| crystal | symmetry | case | method | remark | result |
|---|---|---|---|---|---|
| Sn3Si6C | Imm2, orthorhombic | - | HSE12s | - | calculated band gap E_g 0.00 eV |
| Y4Te3Se4 | C2/m | - | HSE06 | - | calculated band gap E_g 2.16 eV |
| Pd4NiAu | P4/mmm | - | MACE-MPA-0 (machine-learned potential) | - | atomic volume 15.2 A^3/atom |
| LiIrAs2O6 | R3, rhombohedral | - | PBEsol | - | m_e* 0.82 m_0 |
| HfZnNiAl | P63mc | - | r²SCAN+SOC | - | electronic density of states near the Fermi level (within about 0.2 eV) 0.330 states/eV per atom |
| RbKS5 | Cm | at 1.5 GPa | r²SCAN | without LO-TO splitting | highest optical phonon frequency at Γ 498 1/cm |
| Au5Ag | Cmmm, orthorhombic | uniaxial strain ∥ [010]: -1% | r²SCAN | - | atomic volume 17.5 A^3/atom |
| Y5C | R-3m | - | rVV10 | - | lowest zone-center optical phonon frequency (negative if imaginary) 29.62 1/cm |
| 2H-gallium(III) arsenide | - | [0001], [11-20] shear strain component = +4.5% | PBEsol | - | ΔE vs. the undeformed cell 4.914 meV atom⁻¹; τ_shear 1.541 GPa |
| NiCo3 | Pmmm, orthorhombic | - | BLYP | doubtful: it includes the strain energy of another functional's geometry | ΔE_f 0.04 eV/atom |
| AlInGa2S4Se2 | P1, triclinic | - | PBEsol | doubtful: it relaxed to a cell whose proportions differ from the given one's by over 8% | ε_s 10.8 |
| WMoGeSi3 | P4/mmm, tetragonal | - | vdW-DF-cx | - | atomic volume 13.8 A^3/atom |
| BeZn3Se4 | P-43m, cubic | - | PBEsol | - | ΔE_f -0.69 eV/atom |
| HfRhP | F-43m, cubic | - | rSCAN | - | atomic volume 17.5 A^3/atom |
| InAl2NP2 | Imm2 | at 4 GPa | PET-OMat-S (machine-learned potential) | - | atomic volume 17.9 A^3/atom |
| indium disilicate | C2/m, monoclinic | -2.4% [010] uniaxial strain, lateral dimensions fixed | HSE06 | - | calculated band gap E_g 4.87 eV |
| MgZn2SSe2 | I-4m2, tetragonal | under biaxial strain of +2% in the (100) plane | BEEF-vdW | - | calculated band gap E_g 1.60 eV |
| B2PAs | P-4m2 | at 16 GPa | PBEsol | doubtful | ε_s 9.9 |
| Ti4InGeC2 | P-6m2, hexagonal | - | PBEsol | without LO-TO splitting | highest optical phonon frequency at Γ 649 1/cm |
| LiCo2GaSe4 | I-42m, tetragonal | - | PBEsol | - | bulk modulus B_0 54 GPa |
| CsGaSe2 | C2 | - | PET-OMAD-S (machine-learned potential) | - | atomic volume 37.1 A^3/atom |
| CdZn5Se3Te3 | P3m1, trigonal | - | PBEsol | - | C44 17.96 GPa; polycrystalline Poisson's ratio ν (Hill average) 0.320; longitudinal wave velocity of the polycrystalline aggregate 3.815 km s⁻¹; polycrystalline shear wave velocity 1.961 km s⁻¹; Debye temperature from elastic wave velocities 220.7 K |
| K2CaCl4 | C2/m | - | PBEsol | - | lowest zone-center optical phonon frequency (negative if imaginary) 69.60 1/cm; mean high-frequency relative permittivity 2.633; long-wavelength index of refraction (isotropic average) 1.623 |
| Sr2Ag2PAs | P-6m2, hexagonal | - | r²SCAN | - | hole eff. mass (directional harmonic avg.) 0.069 m_0 |